formula, space group, method, result
Li5MnO4, P-1, r2SCAN+U, hole eff. mass (19° from [110]) 2.1 m_e; hole eff. mass (6° from [1−10]) 5.2 m_e; hole effective mass at 4° from the c* axis 31 m_e
Ag7Se, Fm-3m, r²SCAN, absorptive part of the interband relative permittivity at 3 eV 5.6; absorptive part of the interband relative permittivity at 5 eV 3.3
SnSb3Te6, Cm, r2SCAN+rVV10, (ρλ)_max (worst transport axis) 70.9 ×10⁻¹⁶ Ω m²
SrCaAl2Si2, P-3m1, r²SCAN, aluminum 3p occupation number per atom 2.6; centroid of the occupied Al 3p PDOS (E_F = 0) -3.29 eV; silicon 3p occupation number per atom 3.5; centroid of the occupied Si 3p PDOS (E_F = 0) -3.14 eV